DFT results

Within r²SCAN, infinite-layer CuO2Sr in P4/mmm, No. 123 (T = 600 K) is found to have a phonon frequency at 50% of cumulative κ_lat (grain size 100 nm) of 124 cm^-1 and a phonon frequency at 90% of cumulative κ_lat (grain size 100 nm) of 303 cm^-1.

Within r²SCAN, BaLa2PtO5 in P4/mbm (at 600 K) is found to have a phonon frequency at 50% of cumulative κ_lat (grain size 100 nm) of 85 cm^-1 and a phonon frequency at 90% of cumulative κ_lat (grain size 100 nm) of 395 cm^-1.

CaO6TeTi in P312, No. 149 (T = 300 K) was studied in r²SCAN, where its phonon frequency at 50% of cumulative κ_lat (grain size 100 nm) equals 90 cm^-1 and its phonon frequency at 90% of cumulative κ_lat (grain size 100 nm) equals 234 cm^-1.

Fe3O3Se2Sr2 in Pbam, No. 55 (T = 300 K) was studied in r²SCAN, where its phonon frequency at 50% of cumulative κ_lat (grain size 100 nm) equals 76 cm^-1 and its phonon frequency at 90% of cumulative κ_lat (grain size 100 nm) equals 232 cm^-1.